According to DFT-r2SCAN, trigonal ZnHfN<sub>2</sub> (11-20) (space group #156) (terminated by ZnHfN<sub>2</sub> over ZnHfN<sub>2</sub>) has a γ<sub>surf</sub> of 1.71 J/m².